Computed values

Calculations on B on Si's site at the C core of the basal 30° Shockley partial in carborundum (SiC) [P6₃mc] (4H polytype, Burgers vector 1/3⟨1-100⟩, line along ⟨11-20⟩, glide plane (0001), core structure: glide set, with its core atoms paired along the line, one defect per 12.3 Å of line) with HSE06 on r²SCAN geometries (remark: the same calculation in r2SCAN missed its lab check in Si) yield a binding energy to the dislocation in charge state -1 (positive = attractive) of 0.26 eV and a binding energy to the dislocation in charge state 0 (positive = attractive) of 0.87 eV.

With r2SCAN meta-GGA, we obtain for Sn on Si's site at the 90° Shockley partial in elemental silicon (Si) [Fd3̄m] (Burgers vector 1/6⟨112⟩, line along ⟨110⟩, glide plane (111), core structure: glide set, with the single-period reconstruction, one defect per 15.4 Å of line) (remark: this method missed its lab check) a binding energy to the dislocation (positive = attractive) at a Fermi level 0.08 eV above the VBM of 0.48 eV and a binding energy to the dislocation (positive = attractive) at a Fermi level 0.59 eV above the VBM of 0.48 eV.

With HSE06 on r²SCAN geometries, we obtain for interstitial H at the threading screw (c-type) dislocation in gallium mononitride (GaN) [P6₃mc] (b = [0001], u = [0001], lowest-energy core of those found, linear defect density 1/(10.4 Å)) (remark: the same calculation in r2SCAN missed its lab check in Si) a binding energy to the dislocation (positive = attractive) at a Fermi level 1.36 eV above the VBM of 2.10 eV and a binding energy to the dislocation (positive = attractive) at a Fermi level 3.07 eV above the VBM of 3.44 eV.

With r²SCAN on PBEsol geometries, we obtain for interstitial O at the 1/2⟨111⟩ edge dislocation in wolfram (W) [Im3̄m] (Burgers vector b = 1/2⟨111⟩, ξ = ⟨112⟩, glide on (110), linear defect density of 1 per 7.7 Å) (remark: this method missed its lab check) a binding energy to the dislocation (positive = attractive) of 2.96 eV.

With r2SCAN meta-GGA, we obtain for As on Ga's site at the As core of the 90° Shockley partial in GaAs [F-43m] (Burgers vector 1/6⟨112⟩, line along ⟨110⟩, glide plane (111), core structure: glide set, with the double-period reconstruction, one defect per 16.0 Å of line) (remark: this method missed its lab check in Si; includes the potential of a charged line, which depends on the cell) a binding energy to the dislocation (positive = attractive) at a Fermi level 0.2 eV above the VBM of 0.72 eV and a binding energy to the dislocation (positive = attractive) at a Fermi level 0.82 eV above the VBM of 2.03 eV.

Calculations on Bi on Ge's site at the 30° Shockley partial in germanium (Ge) [Fd3̄m] (Burgers vector 1/6⟨112⟩, line along ⟨110⟩, glide plane (111), core structure: glide set, with its core atoms paired along the line, one defect per 16.1 Å of line) with r2SCAN meta-GGA (remark: this method missed its lab check in Si) yield a binding energy to the dislocation in charge state +1 (positive = attractive) of 0.29 eV.

Calculations on Y on Mo's site at the ⟨100⟩ edge dislocation in molybdenum (Mo) [Im3̄m] (b = ⟨100⟩, ξ ∥ ⟨011⟩, (011) glide plane, defect repeated periodically every 8.9 Å along the line) with r²SCAN on PBEsol geometries (remark: this method missed its lab check in other metals) yield a binding energy to the dislocation (positive = attractive) of 2.69 eV.